Calculated properties

Co2AlSi2 in P-3m1 / r2SCAN meta-GGA / plasma frequency along the a axis 4.8 eV / ωp (E ∥ c) 3.8 eV
tetragonal BiPd6Mg in P4/mmm, #123 / PBEsol + SOC / ωp 3.5 eV / root mean square electron velocity on the Fermi surface 0.33 ×10⁶ m/s / density of states at the Fermi level for both spins 0.69 per eV per atom / electron-phonon coupling strength 0.31 / transport e-ph coupling strength (λtr) 0.32 / λtr-weighted median phonon energy 11 meV
hexagonal Bi2Tl in P6/mmm, #191 / PBEsol + SOC / plasma frequency along the a axis 6.0 eV / ωp (E ∥ c) 6.9 eV
tetragonal Al4Pt3PdSr2 in P-4m2, #115 / PBEsol + SOC / ωp 4.1 eV / root mean square electron velocity on the Fermi surface 0.51 ×10⁶ m/s / density of states at the Fermi level for both spins 0.50 per eV per atom / electron-phonon coupling strength 0.42 / transport e-ph coupling strength (λtr) 0.42 / λtr-weighted median phonon energy 9.6 meV
MnPd2Pt5 in I4/mmm / DFT (PBEsol) / ħω_p (majority spin) 4.4 eV / Fermi-level DOS of majority-spin electrons 0.62 per eV per atom / λ (majority spin) 0.27 / λtr (majority spin) 0.28 / ħω_p (minority spin) 3.3 eV / minority-spin DOS at EF 0.43 per eV per atom
tetragonal IrRuBaGe2 in I-4m2, #119 / r2SCAN meta-GGA / plasma frequency along the a axis 3.0 eV / ωp (E ∥ c) 4.4 eV
rhombohedral InBi2Se4 in R-3m, #166 / PBEsol + SOC / ωp 3.4 eV / root mean square electron velocity on the Fermi surface 0.38 ×10⁶ m/s / Allen–Dynes logarithmically averaged phonon energy 7.3 meV / λ-weighted rms phonon frequency √⟨ω²⟩ 8.8 meV / λ⟨ω²⟩ 200 meV² / phonon energy at which the cumulative electron-phonon coupling λ(ω) reaches half its total 7.4 meV
Ni5Ga3 in Cmmm / r2SCAN meta-GGA / ωp 4.1 eV / root mean square electron velocity on the Fermi surface 0.40 ×10⁶ m/s / density of states at the Fermi level for both spins 0.47 per eV per atom / electron-phonon coupling strength 0.18 / transport e-ph coupling strength (λtr) 0.21 / λtr-weighted median phonon energy 19 meV
B2 FeCo in Pm-3m / DFT (PBEsol) / ħω_p (majority spin) 5.6 eV / Fermi-level DOS of majority-spin electrons 0.15 per eV per atom / λ (majority spin) 0.081 / λtr (majority spin) 0.076 / ħω_p (minority spin) 3.0 eV / minority-spin DOS at EF 0.63 per eV per atom
rhombohedral ZnCuRhBa in R3m, #160 / r2SCAN meta-GGA / ωp 4.4 eV / root mean square electron velocity on the Fermi surface 0.58 ×10⁶ m/s / Allen–Dynes logarithmically averaged phonon energy 9.6 meV / λ-weighted rms phonon frequency √⟨ω²⟩ 12 meV / λ⟨ω²⟩ 53 meV² / phonon energy at which the cumulative electron-phonon coupling λ(ω) reaches half its total 9.4 meV
orthorhombic Sc5As4Se in Immm, #71 / r2SCAN meta-GGA / plasma frequency along the a axis 3.4 eV / ωp (E ∥ b) 3.6 eV / ωp (E ∥ c) 3.0 eV
Ta4GaC3 in P63/mmc / r2SCAN meta-GGA / ωp 4.0 eV / root mean square electron velocity on the Fermi surface 0.52 ×10⁶ m/s / Allen–Dynes logarithmically averaged phonon energy 23 meV / λ-weighted rms phonon frequency √⟨ω²⟩ 40 meV / λ⟨ω²⟩ 740 meV² / phonon energy at which the cumulative electron-phonon coupling λ(ω) reaches half its total 18 meV
tetragonal Al6AuPtLa2 in P4mm, #99 / r2SCAN meta-GGA / plasma frequency along the a axis 4.2 eV / ωp (E ∥ c) 3.5 eV
CaNi2Zn3 in P6/mmm / r2SCAN meta-GGA / ωp 4.6 eV / root mean square electron velocity on the Fermi surface 0.47 ×10⁶ m/s / density of states at the Fermi level for both spins 0.56 per eV per atom / electron-phonon coupling strength 0.32 / transport e-ph coupling strength (λtr) 0.34 / λtr-weighted median phonon energy 16 meV
orthorhombic Al5CuIrBa in Imm2, #44 / PBEsol + SOC / ωp 4.2 eV / root mean square electron velocity on the Fermi surface 0.66 ×10⁶ m/s / Allen–Dynes logarithmically averaged phonon energy 18 meV / λ-weighted rms phonon frequency √⟨ω²⟩ 22 meV / λ⟨ω²⟩ 150 meV² / phonon energy at which the cumulative electron-phonon coupling λ(ω) reaches half its total 18 meV
orthorhombic ZrY3N4 in Cmmm, #65 / r2SCAN meta-GGA / plasma frequency along the a axis 4.8 eV / ωp (E ∥ b) 4.7 eV / ωp (E ∥ c) 4.9 eV
YScZn2Sn2 in P63/mmc / PBEsol + SOC / ωp 2.7 eV / root mean square electron velocity on the Fermi surface 0.56 ×10⁶ m/s / Allen–Dynes logarithmically averaged phonon energy 15 meV / λ-weighted rms phonon frequency √⟨ω²⟩ 18 meV / λ⟨ω²⟩ 40 meV² / phonon energy at which the cumulative electron-phonon coupling λ(ω) reaches half its total 17 meV
φ-AgIn2 in I4/mcm / r2SCAN meta-GGA / ωp 8.2 eV / root mean square electron velocity on the Fermi surface 1.25 ×10⁶ m/s / density of states at the Fermi level for both spins 0.37 per eV per atom / electron-phonon coupling strength 0.80 / transport e-ph coupling strength (λtr) 0.74 / λtr-weighted median phonon energy 6.3 meV
TbCu4Al8 in I4/mmm / r2SCAN meta-GGA / ωp 4.6 eV / root mean square electron velocity on the Fermi surface 0.70 ×10⁶ m/s / Allen–Dynes logarithmically averaged phonon energy 21 meV / λ-weighted rms phonon frequency √⟨ω²⟩ 27 meV / λ⟨ω²⟩ 180 meV² / phonon energy at which the cumulative electron-phonon coupling λ(ω) reaches half its total 22 meV
tetragonal Mg12Sr in I4/mmm, #139 / r2SCAN meta-GGA / plasma frequency along the a axis 4.0 eV / ωp (E ∥ c) 5.2 eV
TaMoN in P4/nmm / r2SCAN meta-GGA / ωp 5.5 eV / root mean square electron velocity on the Fermi surface 0.79 ×10⁶ m/s / Allen–Dynes logarithmically averaged phonon energy 22 meV / λ-weighted rms phonon frequency √⟨ω²⟩ 31 meV / λ⟨ω²⟩ 380 meV² / phonon energy at which the cumulative electron-phonon coupling λ(ω) reaches half its total 20 meV
orthorhombic InAuPtPd in Pmmm, #47 / PBEsol + SOC / plasma frequency along the a axis 4.2 eV / ωp (E ∥ b) 3.4 eV / ωp (E ∥ c) 3.0 eV
MgRh4Ga3 in R-3m / r2SCAN meta-GGA / ωp 4.7 eV / root mean square electron velocity on the Fermi surface 0.71 ×10⁶ m/s / density of states at the Fermi level for both spins 0.22 per eV per atom / electron-phonon coupling strength 0.07 / transport e-ph coupling strength (λtr) 0.09 / λtr-weighted median phonon energy 18 meV
trigonal AlLaSi2 in P-3m1, #164 / r2SCAN meta-GGA / plasma frequency along the a axis 4.5 eV / ωp (E ∥ c) 1.5 eV
CdI2-type RhTe2 / r2SCAN meta-GGA / ωp 5.0 eV / root mean square electron velocity on the Fermi surface 0.64 ×10⁶ m/s / density of states at the Fermi level for both spins 0.57 per eV per atom / electron-phonon coupling strength 0.85 / transport e-ph coupling strength (λtr) 0.84 / λtr-weighted median phonon energy 8.9 meV
trigonal Fe2Si in P-3m1, #164 / DFT (PBEsol) / plasma frequency per spin channel 1.8 eV / single-spin density of states at the Fermi energy 0.16 per eV per atom / electron-phonon coupling strength for carriers of either spin 0.15 / spin-resolved λtr (either spin channel) 0.15
orthorhombic Sc3As2 in Pnma, #62 / r2SCAN meta-GGA / ωp 1.8 eV / root mean square electron velocity on the Fermi surface 0.21 ×10⁶ m/s / density of states at the Fermi level for both spins 0.59 per eV per atom / electron-phonon coupling strength 0.24 / transport e-ph coupling strength (λtr) 0.26 / λtr-weighted median phonon energy 22 meV
orthorhombic AlScGe in Cmcm, #63 / r2SCAN meta-GGA / plasma frequency along the a axis 4.6 eV / ωp (E ∥ b) 3.5 eV / ωp (E ∥ c) 4.0 eV
monoclinic AlCu in P21/m, #11 / r2SCAN meta-GGA / ωp 6.2 eV / root mean square electron velocity on the Fermi surface 0.97 ×10⁶ m/s / density of states at the Fermi level for both spins 0.21 per eV per atom / electron-phonon coupling strength 0.23 / transport e-ph coupling strength (λtr) 0.23 / λtr-weighted median phonon energy 19 meV
ScGeSe in P4/nmm / r2SCAN meta-GGA / ωp 5.4 eV / root mean square electron velocity on the Fermi surface 0.83 ×10⁶ m/s / Allen–Dynes logarithmically averaged phonon energy 16 meV / λ-weighted rms phonon frequency √⟨ω²⟩ 18 meV / λ⟨ω²⟩ 180 meV² / phonon energy at which the cumulative electron-phonon coupling λ(ω) reaches half its total 16 meV
La10Sn4O3 in I4/mmm / r2SCAN meta-GGA / ωp 3.2 eV / root mean square electron velocity on the Fermi surface 0.36 ×10⁶ m/s / Allen–Dynes logarithmically averaged phonon energy 11 meV / λ-weighted rms phonon frequency √⟨ω²⟩ 15 meV / λ⟨ω²⟩ 160 meV² / phonon energy at which the cumulative electron-phonon coupling λ(ω) reaches half its total 10 meV
orthorhombic Ni4Pr3Ge4 in Immm, #71 / r2SCAN meta-GGA / ωp 3.7 eV / root mean square electron velocity on the Fermi surface 0.36 ×10⁶ m/s / density of states at the Fermi level for both spins 0.75 per eV per atom / electron-phonon coupling strength 0.65 / transport e-ph coupling strength (λtr) 0.66 / λtr-weighted median phonon energy 13 meV